Calculated properties

CoCuSn4(11-20) slab [R-3m, rhombohedral], 6.6 Å film
functional: SevenNet-l3i5 (machine-learned potential)
surface energy: 0.5 J/m2

NbPd4(100) slab [I4/m, tetragonal], 9.4 Å film
functional: r2SCAN+rVV10
surface energy: 2.5 J/m2

BiGaSe3 [P21/m], (010) surface, 11.7 Å film
functional: LDA
remark: doubtful: it includes the strain energy of another functional's geometry
surface energy: 0.4 J/m2

Rb2NaRhBr6(10-10) slab [P-3m1, trigonal], 12.7 Å film
functional: HSE06
surface energy: 0.1 J/m2

Ti3Ga [Pm-3m], (111) surface, 9.2 Å film
functional: LDA
remark: doubtful: it includes the strain energy of another functional's geometry
surface energy: 2.2 J/m2

MgAu6Zn5 [Immm], (001) surface, 6.6 Å film
functional: r2SCAN+SOC
remark: doubtful: it includes the strain energy of another functional's geometry
surface energy: 1.0 J/m2

Mo6Ag [Fmmm], (001) surface, 15.8 Å film
functional: AM05
remark: doubtful: it includes the strain energy of another functional's geometry
surface energy: 3.4 J/m2

Ag4Cu [P4/mmm], (110) surface, 8.1 Å film
functional: LDA (VWN)
remark: doubtful: it includes the strain energy of another functional's geometry
surface energy: 1.4 J/m2

MnCo3Al4(110) slab [P4/mmm, tetragonal], 4.0 Å film
functional: PET-OMat-S (machine-learned potential)
surface energy: 2.0 J/m2

MnBiS2Cl(010) slab [Pnma, orthorhombic], 7.7 Å film
functional: GGA-PBEsol
remark: not the ground state
surface energy: 0.4 J/m2

TiCoAl4 [Amm2], (010) surface, 9.8 Å film
functional: GGA-PBEsol
surface energy: 1.7 J/m2

TiSi2-type titanium digermanide(110) slab, 6.5 Å film
functional: GGA-PBEsol
surface energy: 1.5 J/m2

NiTi(001) slab [P2_1/m, monoclinic], 4.6 Å film
functional: LDA
remark: doubtful: it includes the strain energy of another functional's geometry
surface energy: 2.0 J/m2

In8Sn3(110) slab [C2/m, monoclinic], 13.0 Å film
functional: r2SCAN+D3(BJ)-ATM
remark: doubtful: it includes the strain energy of another functional's geometry
surface energy: 0.5 J/m2

Co2AgCu(11-20) slab [R3m, rhombohedral], 3.9 Å film
functional: r²SCAN
surface energy: 1.6 J/m2

WPt5(010) slab [Cmmm, orthorhombic], 11.7 Å film
functional: HSE12s
remark: doubtful: it includes the strain energy of another functional's geometry
surface energy: 1.7 J/m2